DFT results

DFT (r2SCAN) run on AlCrCl6 in C2 finished: density = 2.58 g/cm³, energy above competing phases = -2 meV/atom, cohesive energy = 3.50 eV/atom
DFT (r2SCAN) run on Ga4Co5Mn in R-3m finished: density = 8.94 g/cm³, energy above competing phases = 1 meV/atom, cohesive energy = 4.03 eV/atom, states at Fermi level = 0.58 per eV per atom